crystal  symmetry  system  method  remark  result
ferroelectric LiNbO3  R3c  Y on Li's site  HSE06  the host's gap is unsure  charge-state transition level (2+/1+) under the CBM 0.59 eV
Al vacancy near the pseudomorphic Al0.5Ga0.5N/GaN(0001) interface  -  1.0 Å deep in Al0.5Ga0.5N, from interface 2 (N-polar (000-1) GaN against Al0.5Ga0.5N), 4-fold N coordinated  HSE06  one site in one model; the defect moves or rebonds away from this site  net spin moment, q = +4 1 Bohr magnetons; shortest N–N internuclear distance across the vacancy with defect charge q = +4 1.26 angstrom; Hirshfeld spin moment of the N atom carrying the most spin, charge state +4 0.75 Bohr magnetons
a-InGaZnO (In:Ga:Zn = 3:2:1)  -  O atom (bonded to 3 In; 3.48 Å from the defect) at an O vacancy with one H 2.4 Å away (charge -1; as H on metal; the missing O was bonded to 1 In, 1 Ga and 2 Zn; the metals nearest to the vacant site are In at 1.7 Å, In at 1.9 Å, Ga at 2.5 Å, In at 2.5 Å and In at 3.4 Å)  r2SCAN  not checked against measurements; a learned potential made the glass; it may ionize in a larger cell; metals trap two of the electrons, and in HSE06 such forms are almost never as stable as charge +1; without the cell's charged background, about 0.2 eV higher per unit of positive charge; with the core hole its sign may differ  O 1s BE shift (initial state only) vs. mean O BE of the defect-free film -0.85 eV; initial-state O 1s core-level binding energy shift relative to the same atom in the defect-free structure -0.20 eV
fluorine-terminated m-HfO2(001) with a bridging F density of 7.6 nm⁻²  -  surface Hf atom (bonded to 4 O and 2 F, and to F of the adsorbate; 0.8 Å below the adsorbate-free surface's top heavy atom) beside reacted NF3 (split into NO (with O from the slab, with no bond to the surface) and 3 × F (on Hf)), 0.95 nm⁻² coverage  PBEsol ΔSCF on r²SCAN+rVV10 geometries  its lab check passed, but had no case like this; one of several forms of this termination; the surface is metastable, as it has a lower form; its calibration, in a metal, may not carry over; other products may be lower; less sure for a transition metal in a compound  Hf 4f7/2 core ionization energy (relative to the vacuum level of the surface with no adsorbate, calibrated using one experimental peak) 22.19 eV
SnO2(110) (rutile, clean surface)  -  C atom (in C2H6N; bonded to 3 H and N; one of 2 alike) of reacted HfCp(NMe2)3 (split into C9H17HfN2 (on O) and C2H6N (on Sn)), 0.78 nm⁻² coverage  HSE06 ΔSCF on r²SCAN+rVV10 geometries  not checked against measurements; other products may be lower  C 1s core-level shift relative to C bonded to 3 H and one N in gas-phase CpHf(NMe2)3 0.23 eV
cubic Sc2O3  #206  Zn_i, in the most stable geometry along its diffusion pathway  HSE06  not checked against measurements  lowest diagonal component of the elastic dipole tensor in its principal axes, for charge state +2 and a Fermi level at the valence band edge (positive if it swells the crystal) 7.2 eV; intermediate principal value of the force dipole tensor (elastic dipole, positive for dilation of the crystal) in the +2 charge state, EF at the valence band top 7.2 eV; largest principal value of the elastic dipole tensor in charge state +2 with the Fermi level at the VBM (positive for lattice expansion) 9.6 eV
3C-SiC  F-43m  Co on Si's site, net spin 3 μB at charge 0 and 4 μB at charge -1, in a metastable form at charge 0  DD-r²SCAN  the spin is unsure  charge-state transition level (0/1−) referenced to the VBM 1.09 eV; charge-state transition level (0/1−) under the CBM 1.51 eV
amorphous In-Ga oxide (In:Ga = 2:1)  -  O atom (neighbours In at 2.16 Å (which has 5 O), In at 2.21 Å (6 O), In at 2.22 Å (6 O), In at 2.31 Å (5 O)), defect-free, quenched sample 3  r2SCAN  not checked against measurements; a learned potential made the glass  O 1s BE shift (initial state only) vs. mean O BE of the defect-free film 0.11 eV
substrate-free ZrO2 film with a thickness of 6 cation layers, cut parallel to the (010) plane of the polar Pca21 crystal  -  polarization along the c axis, 2×1 cell, bare, 1 Zr replaced by Si per 54 Å² cell, dopants in the second cation layer  one-shot HSE06 on r²SCAN+rVV10 orbitals and geometries  the same calculation in r2SCAN+rVV10 missed its lab check  E_seg (vs. middle of the slab, negative = favorable) -0.121 eV per Si
the reaction AlH3(N(CH3)3)* → AlH2(N(CH3)3)* + H* on Al-terminated γ-TiAl(110) precovered with 7.3 Br per nm²  -  1.37 nm² cell  RPBE//rev-vdW-DF2  the surface itself rearranges; the layer rearranges into a lower form than its reference; an adsorbed state may be short-lived; it may split as it lands; the layer has a lower arrangement that the search missed; counts from the reactant's rearranged layer; the top may be too high, as its layer is in a higher form than the reactant's; may include a further rebuilding of the surface  activation energy from the adsorbed reactant 0.31 eV
Ta(CH3O)5(NH2)* → Ta(CH3O)5* + NH2* on the N-terminated ε-TaN(10-11) surface  -  -  RPBE//rev-vdW-DF2  this method puts whole depositions too far uphill  ΔE_rxn (species adsorbed separately) -2.34 eV
hydroxylated bixbyite Y2O3(111) surface with 3.1 bridging OH groups per nm²  -  adsorbed product of the step O-H* + Ti(NMe2)4 → O-Ti(NMe2)3* + HNMe2, 0.52 nm⁻² coverage  r²SCAN on r²SCAN+rVV10 geometries  the product may have lower forms  change in vacuum level on adsorption (after minus before) -0.08 eV
reaction Zr(CH3O)(MeCp)(CH3)* → Zr(CH3O)(MeCp)* + CH3* on Si-terminated ZrSi2(021) (axes c < a < b)  -  -  harmonic transition-state theory on r²SCAN+rVV10//rev-vdW-DF2  the same calculation in rev-vdW-DF2 missed its lab check on barriers; DFT didn't follow the whole path  log10 of the forward rate constant in s⁻¹ at 200 °C 9.7; log10 of the forward rate constant in s⁻¹ at 300 °C 10.2; log10 of the forward rate constant in s⁻¹ at 400 °C 10.5; log10 of the backward rate constant in site⁻¹ s⁻¹ at 300 °C and unit coverages 0.0
clean Pt(111)  -  ordered monolayer of the amine C4H11N (R-NH2 → RNH2*, R = butyl), coverage 3.75 molecules nm⁻², 1 per surface cell  r²SCAN+rVV10 on rev-vdW-DF2 geometries  this kind of calculation missed its lab check; such changes were mostly too negative  work function change upon coating -3.20 eV
diamond cubic Si  Fd-3m  Pt on Si's site next to interstitial Na, charge 0, spin 1/2, about C1 symmetry, nucleus: Si with 4 Si at 2.35 to 2.50 Å and 1 Na at 2.74 Å, 3.89 Å from the atom with the most spin  r²SCAN on HSE06 geometries  the ground state is unsure; the isotropic part lacks core polarization  ²⁹Si a_iso -29.4 MHz; ²⁹Si anisotropic hyperfine parameter b (with A∥ = a + 2b) -3.72 MHz
a single In adatom at a B step (with a triangular microfacet) of Al(111)  -  -  r²SCAN+rVV10  -  step-foot site energy referenced to the terrace -0.493 eV
surface reaction cyclo[CH(SiH2)CHCHCHCH]* -> cyclo[CH(SiH)CHCHCHCH]* + H* on the (110) face of tetragonal MoSi2, Mo/Si-terminated  -  -  optB88-vdW//rev-vdW-DF2  the same calculation in rev-vdW-DF2 missed its lab check  activation energy from the adsorbed reactant 0.28 eV
NiCl2* → NiCl* + Cl* on Ni/Si-terminated NiSi(111) with 3.5 preadsorbed N(CH3)2 per nm²  -  surface cell area 1.16 nm²  harmonic transition-state theory on rev-vdW-DF2  this method missed its lab check on clean surfaces' barriers; the layer rearranges into a higher form than its reference, and a lower one may exist; it may split as it lands  log10 of the forward rate constant in s⁻¹ at 200 °C 7.4; log10 of the forward rate constant in s⁻¹ at 300 °C 8.3; log10 of the forward rate constant in s⁻¹ at 400 °C 8.9
bilayer of H-WSeTe (Te-W-Se from the bottom) on H-WSeTe (Se-W-Te from the bottom) in AbA AcA stacking  -  stacking order: bottom → top, anions: uppercase  rev-vdW-DF2  not checked against measurements; sensitive to the choice of valence shells  energy relative to AbA BaB stacking 92.62 meV per unit cell; interlayer distance between facing atomic planes 4.139 angstrom
zinc-blende GaAs  F-43m  Mg on Ga's site next to O on As's site, charge 0, Cs symmetry, local vibrational mode: the highest of 4, shared by the defect's Mg and O  PBEsol at r²SCAN's lattice  -  harmonic wavenumber for a supercell of 64 lattice sites with single-k-point sampling 477 1/cm
Pt on Si's site with added H near the interface of SiO2 on Si0.75Ge0.25(001) strained to Si  -  3.4 Å into the Si0.75Ge0.25 from interface 1  HISS  one site in one model; not checked against measurements  Et − Ev (+1/0), Si0.75Ge0.25 0.13 eV; Et − Ev (0/-1), Si0.75Ge0.25 0.41 eV
P-doped silica glass (PSG, atomic P/Si = 1/8, Si32P4O74 supercell)  -  reaction P=O + HCl → P(Cl)-OH of one molecule with one P=O bond, a 1.45-Å double bond chosen so that both the transition state and the product are low in energy, with 4 O on the attacked P and 1 P on the double-bonded O  r²SCAN+rVV10  not checked against measurements; the glass is a bond-switching model  E(pre-reaction complex) − E(empty glass) − E(free molecule) 0.82 eV
Mo  #229  (100) cleavage with Re replacing Mo atoms at the fracture plane, Re coverage 2.52 atoms nm⁻² or 1 per 4 primitive 1×1 cells, no net cell charge, cleavage through a 1.58 Å interlayer gap  r²SCAN+rVV10 on r²SCAN geometries  the same calculation in r2SCAN missed its lab check; r2SCAN probably overstates the clean faces' magnetism  change in relaxed work of separation per Re atom (bulk-to-surface segregation energy, negative if embrittling) 0.13 eV; change in relaxed work of separation ΔW_sep/W_sep,0 relative to the pure crystal 0.7 %
Nb4N3  #139  Zr_Nb, lowest of the nonequivalent sites, elemental-reference or zero-vacancy-energy bounds for the rich limits, equilibrium with other compounds disregarded  PBEsol on r²SCAN geometries  not checked against measurements  Zr impurity formation energy in the Nb-rich limit, referenced to bulk Zr -1.06 eV; Zr impurity formation energy in the N-rich limit, referenced to bulk Zr -3.10 eV